{"compound": "VP2", "space_group": "C2/m", "method": "r²SCAN", "formation energy [eV/atom]": -0.66}
{"compound": "Sr(SCN)2", "space_group": "C2/c", "method": "GGA-PBEsol", "formation energy [eV/atom]": -0.44}
{"compound": "Li2MgCdP2", "space_group": "I-42d", "method": "r²SCAN", "formation energy [eV/atom]": -0.74}
{"compound": "rhombohedral Zr5Sc2O13", "space_group": "R3", "method": "r²SCAN", "formation energy [eV/atom]": -3.73}